Calculated properties

Q: What does r2SCAN on HSE06 geometries give for a complex of a substitutional As impurity at the Si site and a substitutional B impurity at the C site in 4H-carborundum (4H polytype, charge +1, spin 1/2, on the quasi-cubic site of C and the quasi-cubic site of Si, about C1 symmetry, nucleus: Si with 3 C at 1.88 to 1.89 Å and 1 B at 1.93 Å, 1.93 Å from the atom with the most spin) (remark: probably depends on the cell's size)?
A: The site spin magnetisation (Voronoi-cell integration) is 0.000 electrons.

Task: estimate the PBEsol on HSE06 geometries result for a complex of a substitutional F impurity at the O site and a substitutional Nb impurity at the Hf site in monoclinic hafnium(IV) oxide (space group P21/c, no. 14) (charge -1, spin 1/2, on the O site with 3 Hf at a mean 2.08 Å, about C1 symmetry, nucleus: Hf with 6 O at 2.04 to 2.20 Å and 1 F at 2.22 Å, 3.58 Å from the atom with the most spin) (remark: this charge is never the stable one).
Answer: site spin magnetisation (Voronoi-cell integration) 0.002 electrons

Q: What does r2SCAN on HSE06 geometries give for a complex of a substitutional B impurity at the Ge site and F in an interstitial position in zinc blende SiGe (an ordered alloy, charge -1, spin 1/2, about Cs symmetry, nucleus: Si with 4 Ge at 2.39 to 2.40 Å, 5.51 Å from the atom with the most spin) (remark: this charge is never the stable one; probably depends on the cell's size)?
A: The site spin magnetisation (Voronoi-cell integration) is 0.035 electrons.

Task: estimate the HSE06 result for a complex of a substitutional Ge impurity at the Al site and a substitutional Hf impurity at the Al site in aluminium nitride (charge +1, spin 1/2, about C1 symmetry, nucleus: Hf with 4 N at 2.02 to 2.08 Å, part of the defect, 2.89 Å from the atom with the most spin) (remark: this charge is never the stable one).
Answer: site spin magnetisation (Voronoi-cell integration) 0.191 electrons, s-orbital spin population in the atom's PAW sphere 0.002 electrons, atomic p spin population ρp (PAW sphere) 0.011 electrons and d-projected spin magnetization within the atom's PAW sphere 0.093 electrons

Task: estimate the r2SCAN on HSE06 geometries result for Y on Al's site next to interstitial O in α-Al2O3 (space group R-3c) (charge +2, spin 1, about C1 symmetry, nucleus: Y with 8 O at 2.07 to 2.96 Å, part of the defect, 4.21 Å from the atom with the most spin).
Answer: site spin magnetisation (Voronoi-cell integration) 0.005 electrons

Task: estimate the HSE06 result for a complex of a substitutional Sn impurity at the Ga site and an As vacancy defect in gallium monoarsenide (charge +1, spin 1/2, about Cs symmetry, nucleus: As with 4 Ga at 2.44 to 2.48 Å, 2.48 Å from the atom with the most spin, mean of 2 alike) (remark: this charge is never the stable one).
Answer: site spin magnetisation (Voronoi-cell integration) 0.058 electrons, s-orbital spin population in the atom's PAW sphere 0.005 electrons, atomic p spin population ρp (PAW sphere) 0.023 electrons and d-projected spin magnetization within the atom's PAW sphere 0.002 electrons

Q: What does PBEsol on HSE06 geometries give for a complex of a substitutional Si impurity at the B site and a N vacancy defect in cubic boron nitride (space group F-43m, no. 216) (charge -1, spin 1/2, about C1 symmetry, nucleus: Si with 3 N at 1.89 to 1.97 Å and 3 B at 2.00 to 2.14 Å, part of the defect, 2.14 Å from the atom with the most spin)?
A: The site spin magnetisation (Voronoi-cell integration) is 0.186 electrons.

Task: estimate the HSE06 result for a complex of a substitutional Al impurity at the Y site and a substitutional Hf impurity at the Y site in bixbyite yttrium sesquioxide (charge 0, spin 1/2, on the Y site with 6 O at a mean 2.28 Å and the Y site with 6 O at a mean 2.28 Å, about C1 symmetry, nucleus: Y with 6 O at 2.30 to 2.36 Å, 3.77 Å from the atom with the most spin).
Answer: site spin magnetisation (Voronoi-cell integration) 0.156 electrons, s-orbital spin population in the atom's PAW sphere 0.008 electrons, atomic p spin population ρp (PAW sphere) 0.025 electrons, d-projected spin magnetization within the atom's PAW sphere 0.067 electrons and f-orbital spin population in the atom's PAW sphere 0.004 electrons